BiPtTe (space group P213) | r2SCAN+rVV10 | solar absorptance of a flat surface 45 % | principal plasma energy ratio ħω_p,mid/ħω_p,max 1
triclinic Li4MoO5 (space group P-1) | r2SCAN+rVV10 | enthalpy of formation -2.3 eV atom⁻¹
hexagonal K2AuSb (space group P63/mmc) | r2SCAN+rVV10 | volume 31 Å^3/atom
hexagonal K3YBi2 (space group P63mc) | HSE06 | computed band gap 0.8 eV
hexagonal YGa2 (space group P6/mmm) | r²SCAN | magnetic moment 0.0 μ_B/atom
rhombohedral CsLiPb2Te3 (space group R3m) | r2SCAN+rVV10 (remark: without LO-TO splitting) | ω_max(Γ) 330 1/cm
paraelectric SbSI (space group Pnma) | r2SCAN+rVV10 | interchain Eb 276 meV/Å
Rb3Au3Sb2 (space group R-3m) | r2SCAN+rVV10 | magnetic moment 0.0 μ_B/atom